DFT results

Crystal	Symmetry	Case	Functional	Remark	Result
C	Fd-3m	Be–C defect pair (Be_C–C_i), charge -1, spin 1/2, about C1 symmetry, nucleus: Be with 5 C at 1.59 to 1.82 Å, part of the defect, 1.59 Å from the atom with the most spin	HSE06 hybrid DFT	this charge is never the stable one	⁹Be Fermi contact parameter 3.03 MHz; ⁹Be anisotropic hyperfine parameter b (A∥ = a + 2b) -0.99 MHz; ⁹Be nuclear quadrupolar coupling constant C_Q 1.25 MHz; asymmetry of the EFG tensor 0.16; spin-up minus spin-down electron count in the atom's Voronoi cell 0.010 electrons; s-orbital spin population in the atom's PAW sphere -0.002 electrons
β-Ga2O3	C2/m	Be–vacancy defect pair (Be_Ga–V_Ga), charge -1, spin 1/2, on the Ga site with 4 O at a mean 1.84 Å and the Ga site with 6 O at a mean 2.00 Å, about C1 symmetry, nucleus: Be with 3 O at 1.54 to 1.61 Å, part of the defect, 4.51 Å from the atom with the most spin	PBEsol on HSE06 geometries	this charge is never the stable one; the ground state is unsure	⁹Be Fermi contact parameter 0.02 MHz; ⁹Be anisotropic hyperfine parameter b (A∥ = a + 2b) -0.18 MHz; ⁹Be nuclear quadrupolar coupling constant C_Q 1.95 MHz; spin-up minus spin-down electron count in the atom's Voronoi cell 0.000 electrons
bixbyite In2O3	Ia-3	Be dopant on an In site, charge +1, spin 1, on the In site with 6 O at a mean 2.19 Å, about C1 symmetry, nucleus: Be with 3 O at 1.59 to 1.66 Å, part of the defect, 2.95 Å from the atom with the most spin	DD-PBE0 on HSE06 geometries	a lower, rearranged state exists	⁹Be Fermi contact parameter 0.46 MHz; ⁹Be anisotropic hyperfine parameter b (A∥ = a + 2b) 0.19 MHz; ⁹Be nuclear quadrupolar coupling constant C_Q 2.00 MHz; spin-up minus spin-down electron count in the atom's Voronoi cell -0.005 electrons